Calculated properties

crystal; space group; functional; result
Co3RuAg6Cu6; Pm; HISS; "D(E) averaged from about 0.4 eV below to about 0.4 eV above EF 0.252 states/eV per atom; degree of spin polarisation around EF -16.24 %; max. atomic spin moment ms 2.198 μB"
PtTeSe; P-3m1, #164; MN15-L; D(E) averaged from about 0.4 eV below to about 0.4 eV above EF 0.334 states/eV per atom